BF₅Pd (P4/n, No. 85) | r2SCAN meta-GGA | elastic stiffness constant C11: 98.0 GPa | elastic stiffness constant C12: -13.2 GPa | elastic stiffness constant C13: 5.8 GPa | elastic stiffness constant C33: 182 GPa | elastic stiffness constant C44: 8.0 GPa | elastic stiffness constant C66: 10.1 GPa
magnesium cadmium zinc oxide (Mg₁₄CdZnO₁₆) (Pmmm, No. 47) | r2SCAN meta-GGA | elastic stiffness constant C11: 292 GPa | elastic stiffness constant C12: 103 GPa | elastic stiffness constant C13: 102 GPa | elastic stiffness constant C22: 297 GPa | elastic stiffness constant C23: 103 GPa | elastic stiffness constant C33: 291 GPa
Ag₃CsSSe (P3m1, No. 156) | r²SCAN+rVV10 | elastic stiffness constant C11: 39.9 GPa | elastic stiffness constant C12: 14.2 GPa | elastic stiffness constant C13: 13.2 GPa | elastic stiffness constant C33: 10.8 GPa | elastic stiffness constant C44: 15.0 GPa | elastic stiffness constant C14: 8.5 GPa
KP₂S₆Sb (P2₁, No. 4) | r2SCAN meta-GGA | elastic stiffness constant C11: 29.3 GPa | elastic stiffness constant C12: 9.7 GPa | elastic stiffness constant C13: 11.2 GPa | elastic stiffness constant C22: 18.9 GPa | elastic stiffness constant C23: 11.3 GPa | elastic stiffness constant C33: 24.0 GPa
FFeO₃Se (P2₁/c, No. 14) | r²SCAN+U | elastic stiffness constant C11: 85.3 GPa | elastic stiffness constant C12: 38.7 GPa | elastic stiffness constant C13: 49.5 GPa | elastic stiffness constant C22: 96.2 GPa | elastic stiffness constant C23: 63.6 GPa | elastic stiffness constant C33: 209 GPa
DyCu2In (Fm-3m) | r2SCAN meta-GGA | elastic stiffness constant C11: 144 GPa | elastic stiffness constant C12: 73.3 GPa | elastic stiffness constant C44: 52.7 GPa
yttrium nickel ruthenium boride (YNiRu₂B) (P4/mmm, No. 123) | r2SCAN meta-GGA | elastic stiffness constant C11: 388 GPa | elastic stiffness constant C12: 105 GPa | elastic stiffness constant C13: 100 GPa | elastic stiffness constant C33: 327 GPa | elastic stiffness constant C44: 79.3 GPa | elastic stiffness constant C66: 81.9 GPa
Ba3NbO6 (P1) | r2SCAN meta-GGA | elastic stiffness constant C44: 40.5 GPa | elastic stiffness constant C55: 36.9 GPa | elastic stiffness constant C66: 36.5 GPa | elastic stiffness constant C14: 1.3 GPa | elastic stiffness constant C15: 2.2 GPa | elastic stiffness constant C16: 5.0 GPa
Ta-Ru compound Ta₃Ru (P4/mmm, No. 123) | r2SCAN meta-GGA | elastic stiffness constant C11: 373 GPa | elastic stiffness constant C12: 200 GPa | elastic stiffness constant C13: 170 GPa | elastic stiffness constant C33: 350 GPa | elastic stiffness constant C44: 114 GPa | elastic stiffness constant C66: 105 GPa
ThSiO₄ (thorium(IV) silicate) (P2₁/c, No. 14) | r2SCAN meta-GGA | elastic stiffness constant C11: 325 GPa | elastic stiffness constant C12: 97.4 GPa | elastic stiffness constant C13: 99.4 GPa | elastic stiffness constant C22: 288 GPa | elastic stiffness constant C23: 113 GPa | elastic stiffness constant C33: 257 GPa
palladium rhodium telluride (PdRh₃Te₈) (C2/m, No. 12) | r²SCAN+rVV10 | elastic stiffness constant C44: 27.8 GPa | elastic stiffness constant C55: 24.9 GPa | elastic stiffness constant C66: 23.4 GPa | elastic stiffness constant C15: -1.3 GPa | elastic stiffness constant C25: 8.3 GPa | elastic stiffness constant C35: -12.4 GPa
Ag₂AsSbSe₄ (Imma, No. 74) | r2SCAN meta-GGA | elastic stiffness constant C44: 20.0 GPa | elastic stiffness constant C55: 19.7 GPa | elastic stiffness constant C66: 31.3 GPa
CsFeO₈S₂ (P3̄, No. 147) | r²SCAN+U | elastic stiffness constant C11: 73.9 GPa | elastic stiffness constant C12: 7.3 GPa | elastic stiffness constant C13: 18.0 GPa | elastic stiffness constant C33: 36.0 GPa | elastic stiffness constant C44: 21.3 GPa | elastic stiffness constant C14: -2.9 GPa
TaNb2Sb (Ama2) | r2SCAN meta-GGA | elastic stiffness constant C11: 344 GPa | elastic stiffness constant C12: 107 GPa | elastic stiffness constant C13: 107 GPa | elastic stiffness constant C22: 302 GPa | elastic stiffness constant C23: 155 GPa | elastic stiffness constant C33: 302 GPa
Rh₂SbTe₃ (Pm, No. 6) | r2SCAN meta-GGA | elastic stiffness constant C46: -0.7 GPa
BiCoO(PO4) (P21/c) | r²SCAN+U | elastic stiffness constant C46: 7.0 GPa
Rb-Bi compound RbBi (P2₁/c, No. 14) | r²SCAN+rVV10 | elastic stiffness constant C44: 5.8 GPa | elastic stiffness constant C55: 7.0 GPa | elastic stiffness constant C66: 4.7 GPa | elastic stiffness constant C15: 3.4 GPa | elastic stiffness constant C25: -1.3 GPa | elastic stiffness constant C35: -5.3 GPa
Mg-Ag-Ga compound Mg₃Ag₄Ga₂ (C2/m, No. 12) | r2SCAN meta-GGA | elastic stiffness constant C11: 107 GPa | elastic stiffness constant C12: 62.3 GPa | elastic stiffness constant C13: 37.2 GPa | elastic stiffness constant C22: 118 GPa | elastic stiffness constant C23: 46.2 GPa | elastic stiffness constant C33: 132 GPa
C9H10N4S2 (P-1) | r²SCAN+rVV10 | elastic stiffness constant C45: 1.3 GPa | elastic stiffness constant C46: -3.1 GPa | elastic stiffness constant C56: 0.2 GPa
MnP-type platinum monogermanide | r2SCAN meta-GGA | elastic stiffness constant C44: 75.2 GPa | elastic stiffness constant C55: 85.2 GPa | elastic stiffness constant C66: 57.4 GPa
Ba-Sr-Zn compound BaSrZn (P4/mmm, No. 123) | r2SCAN meta-GGA | elastic stiffness constant C11: 36.3 GPa | elastic stiffness constant C12: 9.2 GPa | elastic stiffness constant C13: 8.8 GPa | elastic stiffness constant C33: 27.6 GPa | elastic stiffness constant C44: 10.0 GPa | elastic stiffness constant C66: 12.7 GPa
Ba2MnB6O12 (R-3) | r²SCAN+U | elastic stiffness constant C15: 3.6 GPa
Sc-Ni-Zn compound Sc₈NiZn₂ (C2/m, No. 12) | r2SCAN meta-GGA | elastic stiffness constant C11: 103 GPa | elastic stiffness constant C12: 54.4 GPa | elastic stiffness constant C13: 52.7 GPa | elastic stiffness constant C22: 109 GPa | elastic stiffness constant C23: 49.4 GPa | elastic stiffness constant C33: 106 GPa
Sr-Mg-In compound Sr₄MgIn₃ (R3̄m, No. 166) | r2SCAN meta-GGA | elastic stiffness constant C11: 61.4 GPa | elastic stiffness constant C12: 15.5 GPa | elastic stiffness constant C13: 7.8 GPa | elastic stiffness constant C33: 69.2 GPa | elastic stiffness constant C44: 16.0 GPa | elastic stiffness constant C14: -9.8 GPa
CaMn₂O₁₀P₂ (Fddd, No. 70) | r²SCAN+U | elastic stiffness constant C11: 284 GPa | elastic stiffness constant C12: 116 GPa | elastic stiffness constant C13: 88.7 GPa | elastic stiffness constant C22: 232 GPa | elastic stiffness constant C23: 63.8 GPa | elastic stiffness constant C33: 240 GPa
strontium cobalt indium oxide (Sr₂CoInO₅) (Cmc2₁, No. 36) | r²SCAN+U | elastic stiffness constant C11: 199 GPa | elastic stiffness constant C12: 58.3 GPa | elastic stiffness constant C13: 45.7 GPa | elastic stiffness constant C22: 165 GPa | elastic stiffness constant C23: 70.2 GPa | elastic stiffness constant C33: 114 GPa
lanthanum rhodium carbide (La₃RhC₄) (C2/m, No. 12) | r2SCAN meta-GGA | elastic stiffness constant C44: 59.4 GPa | elastic stiffness constant C55: 34.4 GPa | elastic stiffness constant C66: 8.3 GPa | elastic stiffness constant C15: -35.3 GPa | elastic stiffness constant C25: 2.4 GPa | elastic stiffness constant C35: 14.3 GPa
Se₆SnTe₂ (C2/m, No. 12) | r²SCAN+rVV10 | elastic stiffness constant C46: 9.9 GPa
Ba-La-Au compound BaLa₄Au₅ (P4/mmm, No. 123) | r2SCAN meta-GGA | elastic stiffness constant C11: 90.3 GPa | elastic stiffness constant C12: 49.4 GPa | elastic stiffness constant C13: 48.0 GPa | elastic stiffness constant C33: 92.4 GPa | elastic stiffness constant C44: 17.4 GPa | elastic stiffness constant C66: 20.9 GPa
Sr-Ca-Pt-Zn compound SrCaPt₂Zn (Imm2, No. 44) | r2SCAN meta-GGA | elastic stiffness constant C11: 137 GPa | elastic stiffness constant C12: 74.9 GPa | elastic stiffness constant C13: 47.8 GPa | elastic stiffness constant C22: 156 GPa | elastic stiffness constant C23: 43.0 GPa | elastic stiffness constant C33: 110 GPa
Y3PdCu2Al3 (P-62m) | r2SCAN meta-GGA | elastic stiffness constant C11: 132 GPa | elastic stiffness constant C12: 56.4 GPa | elastic stiffness constant C13: 85.6 GPa | elastic stiffness constant C33: 95.5 GPa | elastic stiffness constant C44: 55.4 GPa
La-Ir-Pt-Au compound La₄IrPtAu₂ (P2/m, No. 10) | r2SCAN meta-GGA | elastic stiffness constant C44: 33.9 GPa | elastic stiffness constant C55: 33.5 GPa | elastic stiffness constant C66: 27.4 GPa | elastic stiffness constant C15: -11.3 GPa | elastic stiffness constant C25: 11.2 GPa | elastic stiffness constant C35: -0.2 GPa